Calculations on the reaction O-AlMeCl* + H2O → O-AlCl(OH)* + CH4 (co-reactant's ligand exchange; following O-H* + AlMe2Cl → O-AlMeCl* + CH4; the grafted Al is bonded to two O and one OH of the surface) on hydroxylated monoclinic HfO2(001), with 7.6 bridging OH per nm² (1.06 nm² cell) with RPBE//r2SCAN+rVV10 (remark: not checked against measurements) yield an adsorption energy before reaction (negative if bound) of -0.34 eV, a reaction energy (from the separated reactants to the separated products) of -1.49 eV, a reaction energy (from the separated reactants to the separated products, at the best site found) of -1.93 eV, a reaction energy (from the separated reactants to the adsorbed products, before desorption) of -1.30 eV and a desorption energy of the gaseous product of -0.19 eV.
With ωB97M-V//r2SCAN+rVV10, we obtain for SiMe3(NHSiMe3) adsorbed on bare β-Si3N4(0001) (non-dissociative adsorption, θ = 0.67 nm⁻²) (remark: not checked against measurements; the surface is metastable, as it has a lower form; at best metastable, as a reacted form is lower in r2SCAN+rVV10) an adsorption energy (negative if bound) of -2.32 eV.
Calculations on an O atom (bonded to 3 In at 2.02 to 2.18 Å) in amorphous oxide with a metal composition of In:Ga:Zn = 3:1:1 (undefected host, quenched structure no. 5) with LAK on r2SCAN geometries (remark: such values missed their lab check; a learned potential made the glass) yield a quadrupole coupling C_Q of ¹⁷O of 2.70 MHz.
With r2SCAN+rVV10, we obtain for the reaction OH* + H2S → SH* + H2O (surface group's replacement) on hydroxylated rutile SnO2(110) with 4.7 terminal OH and 4.7 μ-OH per nm² (lateral cell area of 1.29 nm²) (remark: sensitive to the slab's thickness) a length of the new Sn-S bond in the product of 2.47 Å.